La$_2$NBr$_2$(10$\bar{1}$4) (space group R$\bar{3}$m) was studied in r²SCAN+rVV10, where its γ$_{surf}$ equals 0.26 J/m².
Within r²SCAN, the (011) surface of K3Au5In (space group Imma) is found to have a γ$_{surf}$ of 0.49 J/m².
The (100) surface of Zr5C4 (space group P-1) was studied in r²SCAN, where its γ$_{surf}$ equals 1.82 J/m².
Within r²SCAN, the (001) surface of Hf-Re-Cu compound Hf$_5$Re$_4$Cu (space group P4/mmm) is found to have a γ$_{surf}$ of 1.74 J/m².
Within r²SCAN+rVV10, the (100) surface of AgHg$_7$In$_{32}$Se$_{24}$ (silver mercury indium selenide) (space group P1) is found to have a γ$_{surf}$ of 0.43 J/m².
When Be (hcp, P63/mmc) is measured, the mean surface energy is 1 J/m². Within r²SCAN, Be(11$\bar{2}$0) (space group P6$_3$/mmc) is found to have a γ$_{surf}$ of 2.20 J/m².
Zn$_2$Si$_2$AsP$_3$(101) (space group C2) was studied in r²SCAN, where its γ$_{surf}$ equals 0.95 J/m².
The (110) surface of CuZn2GaS4 (space group I-4) was studied in r²SCAN, where its γ$_{surf}$ equals 0.68 J/m².
The (105) surface of ThOs2Ge2 (space group I4/mmm) was studied in r²SCAN, where its γ$_{surf}$ equals 1.54 J/m².
The (20$\bar{2}$1) surface of Y$_8$Sc$_{18}$AlN$_{27}$ (yttrium scandium aluminum nitride) (space group P3m1) was studied in r²SCAN, where its γ$_{surf}$ equals 1.45 J/m².
Within r²SCAN, the (010) surface of Rb$_{16}$MgHg$_7$F$_{32}$ (rubidium magnesium mercury fluoride) (space group Pmmm) is found to have a γ$_{surf}$ of 0.25 J/m².
Al$_2$SiTe(100) (space group I$\bar{4}$2d) was studied in r²SCAN, where its γ$_{surf}$ equals 0.80 J/m².